Simulation summary

Q: What does HSE06 hybrid DFT give for orthorhombic HgSnS (space group Cmcm)?
A: The computed energy gap is 0.00 eV.

Task: estimate the r2SCAN meta-GGA result for MgLa3Ru (space group Pm-3m) (-0.5% biaxial strain in the (001) plane).
Answer: D<sub>calc</sub> 5.357 g/cm^3, mean nearest-neighbour (NN) spacing 2.984 Å, shortest Mg–neighbor distance in the first coordination shell 3.891 Å, d<sub>max</sub> from Mg to its first coordination shell 3.908 Å and relative change in the (001) interplanar spacing 0.367 %

Q: What does DFT (PBEsol) give for Na2YLaTe4 (space group P2/m)?
A: The cell volume per atom is 32.1 Å³/atom.

Q: What does DFT-LDA give for SrAlO3 (space group Pm-3m)?
A: The DOS near E<sub>F</sub> (about ±0.2 eV) is 0.774 states/eV per atom.

Q: What does revM06 give for stannite-type copper zinc germanium sulfide (remark: doubtful: it includes the strain energy of another functional's geometry)?
A: The energy relative to the I-4 ordering is 6.435 meV/atom.

Q: What does MACE-MPA-0 (machine-learned potential) give for rhombohedral CaRuPb<sub>2</sub>O<sub>6</sub> (space group R-3) (R-3 ordering, 50% unlike pairs)?
A: The cell volume per atom is 14.7 Å³/atom.

Q: What does MACE-MPA-0 (machine-learned potential) give for rhombohedral BeCu<sub>4</sub>S<sub>5</sub> (space group R3m) (+0.5% (11-20) biaxial strain)?
A: The E<sub>strained</sub> − E<sub>unstrained</sub> is 0.335 meV/atom and the mean in-plane stress (negative in compression) is 0.620 GPa.

Q: What does HSE06 hybrid DFT give for tetragonal NaAlSe<sub>2</sub> (space group I-42d)?
A: The ΔH<sub>f</sub> is -1.19 eV per atom.

Q: What does AM05 give for SrAg6As2 (space group P4/mmm)?
A: The DOS near E<sub>F</sub> (about ±0.2 eV) is 0.332 states/eV per atom.

Q: What does PBEsol+D3 give for rhombohedral CsK<sub>2</sub>Au<sub>3</sub>Sb<sub>2</sub> (space group R-3m)?
A: The ΔH<sub>f</sub> is -0.34 eV per atom.

Q: What does r2SCAN meta-GGA give for tetragonal NbCo<sub>4</sub>Ag<sub>5</sub> (space group P4/mmm)?
A: The net magnetization is 0.74 μB per atom.

Task: estimate the r2SCAN meta-GGA result for Cu2GeSeS2 (space group Cc).
Answer: incompressibility 76 GPa

Task: estimate the DFT-LDA result for tetragonal Ti<sub>3</sub>W<sub>2</sub>Rh (space group I4/mmm) (I4/mmm ordering, 56% unlike pairs) (remark: doubtful: it includes the strain energy of another functional's geometry).
Answer: ΔH<sub>f</sub> -0.30 eV per atom

Q: What does PET-OMat-S (machine-learned potential) give for tetragonal Ti<sub>5</sub>WCo<sub>4</sub> (space group P4/mmm)?
A: The cell volume per atom is 13.8 Å³/atom.

Task: estimate the r2SCAN meta-GGA result for tetragonal Ti<sub>5</sub>Rh<sub>4</sub>Al (space group P4/mmm).
Answer: DOS near E<sub>F</sub> (about ±0.2 eV) 1.096 states/eV per atom

Q: What does DFT (PBEsol) give for tetragonal plutonium oxyfluoride (space group P4/nmm) (remark: without LO-TO splitting)?
A: The highest Γ-point phonon frequency is 449 1/cm.

Task: estimate the r2SCAN meta-GGA result for hexagonal Ta<sub>2</sub>RuAl<sub>3</sub> (space group P6<sub>3</sub>/mmc).
Answer: ΔH<sub>f</sub> -0.50 eV per atom

Q: What does DFT-LDA give for tetragonal TiPd<sub>6</sub>Bi (space group P4/mmm)?
A: The DOS near E<sub>F</sub> (about ±0.2 eV) is 0.516 states/eV per atom.

Task: estimate the MACE-MPA-0 (machine-learned potential) result for hexagonal molybdenum mononitride (space group P6<sub>3</sub>/mmc) (sheared by +4.5% between the [0001] and [11-20] axes).
Answer: E<sub>strained</sub> − E<sub>unstrained</sub> 12.15 meV/atom and τ 8.634 GPa

Q: What does r2SCAN meta-GGA give for pyrochlore Lu<sub>2</sub>Pt<sub>2</sub>O<sub>7</sub>?
A: The onset of the high-absorption region (α ≥ 10/μm) is 3.188 eV, the R at 589 nm is 22.84 %, the n at 589 nm is 2.831, the imaginary refractive index (589 nm) is 0.000 and the n at 193 nm is 1.837.

Q: What does HISS give for Mn3FeCo2Ni6 (space group Pmm2) (+2% biaxial strain in the (001) plane)?
A: The computed energy gap is 0.00 eV.

Q: What does PBEsol+SOC give for rutile vanadium dioxide (space group P4<sub>2</sub>/mnm) (-0.75% uniaxial deformation along [110])?
A: The computed energy gap is 0.00 eV.
As measured, unstrained VO2 (P21/c) has an optical gap of 0.6 eV (threshold of d-d transitions, optical absorption).

Q: What does rev-vdW-DF2 give for H2AlCl5 (space group P1)?
A: The conduction-band effective mass is 0.49 m0.

Task: estimate the PET-OMat-S (machine-learned potential) result for cubic Pu<sub>4</sub>BiAs<sub>3</sub> (space group Pm-3m).
Answer: polycrystalline P-wave velocity 3.275 km s⁻¹, polycrystalline transverse sound velocity 1.873 km s⁻¹ and Debye temperature derived from elastic moduli 206.1 K